adsorbate-free monoclinic ZrO$_{2}$($\bar{1}$11), etch step PF3(g) → F (on 1 Zr) + PF2 (on 1 O and 2 Zr) (PF3 breaking its P-F bond), supercell cross-section 1.33 nm² / r2SCAN+rVV10 (remark: charges from the smooth valence density) / total Bader charge of the gas-derived atoms in the adsorbed product state -0.02 e
hydroxylated (101) face of α-cristobalite (SiO$_{2}$) bearing 4.9 Q³ silanols per nm², etch step (*CH2)(*O)2SiF + HCl(g) → (*CH2)(*O)SiClF + *OH (HCl breaking the Si-O back bond; CH2 in place of one of the site's O neighbours), supercell cross-section 1.63 nm² / r2SCAN+rVV10 (remark: charges from the smooth valence density) / q$_{Bader}$(TS) summed over the atoms from the gas -0.05 e / total Bader charge of the gas-derived atoms in the adsorbed product state -0.10 e
GaN(10$\bar{1}$0) (clean surface), etch step NF3(g) → 3 F (each on 1 Ga) + N (on 1 N), which frees N2 (NF3 breaking its N-F bond), supercell cross-section 0.99 nm² / r2SCAN+rVV10 (remark: charges from the smooth valence density) / q$_{Bader}$(TS) summed over the atoms from the gas -0.10 e / total Bader charge of the gas-derived atoms in the adsorbed product state -1.96 e
β-Si3N4(0001) with 6.0 NH2 and 6.0 NH per nm², etch step (*N)2ZrF2 + H2O(g) → (*N)ZrF2(OH) + *NH (H2O breaking the Zr-N back bond; once the site has reacted with 1 HF; Zr in place of the reacting Si atom; the site also has a dative bond to *NH; the site also has a dative bond to *NH2), 1.50 nm² cell / r2SCAN+rVV10 (remark: charges from the smooth valence density) / total Bader charge of the gas-derived atoms in the adsorbed product state -0.19 e
AlN(10$\bar{1}$0) (clean surface), etch step PF3(g) → F (on 1 Al) + PF2 (on 1 Al and 1 N) (PF3 breaking its P-F bond), supercell cross-section 0.93 nm² / r2SCAN+rVV10 (remark: charges from the smooth valence density) / total Bader charge of the gas-derived atoms in the adsorbed product state -0.27 e